| compound | symmetry | case | theory | result | experiment |
|---|---|---|---|---|---|
| SmB2C2 | P4/mbm | - | r2SCAN | E_form -0.5 eV per atom | - |
| L12 TiPd3 | - | - | r2SCAN | solar absorptance αs (flat surface) 37 %; plasmonic figure of merit −ε′/ε″ at 633 nm 0.00; R(633 nm) 69 %; daylight transmittance at a film thickness of 10 nm 10 %; polarised reflectance contrast ΔR at 633 nm 0 points; middle principal plasma frequency normalised by the highest 1 | - |
| SeO2 | P21 | - | r2SCAN+rVV10 | E_form -0.7 eV per atom | SeO2 (tetragonal, P42/mbc): formation enthalpy = -225.4 kJ/mol, or -0.7787 eV/atom (298.15 K) |
| Li3Si2 | I4_1/amd | - | r2SCAN | E_form -0.2 eV per atom | - |
| Tl2MgF4 | I4/mmm | - | r2SCAN+rVV10 | mass density 7.60 g/cc; energy above the convex hull of competing phases -4 meV per atom; E_coh per atom 4.20 eV per atom | - |
| BaZnO2 | P3_121 | - | r2SCAN, averaged at 300 K | ⟨mh*⟩ 4.01 m0 | - |
| LuCdInSe3 | Cmcm | - | r2SCAN+rVV10 with independent particles and r2SCAN+rVV10's gap | independent-particle electronic dielectric constant 8.96; polarization anisotropy of the absorption onset 0.46 eV | - |
| Zr(SO4)(SeO3) | P3 | - | PBEsol | volume per atom 16 Å³/atom | - |
| TiCuH | P4/mmm | - | PBEsol with the coupling to phonons | Sommerfeld coefficient 5.57 mJ/(mol K²) | - |
| Hg4ZrCl5 | Cmmm | wavelength: 633, thickness: 10 | r2SCAN+rVV10 | smallest principal plasma frequency ħω_p 0.15 eV; energy width ΔE of the transparent range above the lowest plasmon resonance 0.00 eV; R(633 nm) 43 %; plasmonic figure of merit −ε′/ε″ at 633 nm 0.00; L* value 71; redness (a*) -5 | - |
| Ga4Al6Sn | Immm | - | LDA | E_form 0.0 eV per atom | - |
| ScO(OH) | R3m | - | r2SCAN+rVV10 | E_form -2.8 eV per atom | ScO(OH) (orthorhombic): formation enthalpy = -1093.3 kJ/mol (298 K) |
| CsLaCu2Te3 | P31m | temperature: 300 | Boltzmann equation in PET-MAD, on a structure that the potential relaxed and DFT didn't | MLIP-BTE fraction of phonon thermal conductivity arising from intermode tunneling at 300 K 15 %; MLIP-BTE ratio of four-phonon to total scattering for heat-conducting modes at T = 300 K 8 %; mean free path above which phonons carry half of the heat at 300 K (Boltzmann transport, machine-learned potential) 17.6 nm | - |
| CdThSe3 | Cmcm | - | HSE06 | calculated band gap Eg 1.7 eV | - |
| NaMg4Tl4Pb | P4/m | - | PBEsol, Reuss's bound at 300 K | Reuss-averaged bulk modulus at 300 K (PBEsol) 31 GPa | - |
| Na2SbH | Cmcm | - | r2SCAN | volume per atom 26 Å³/atom | - |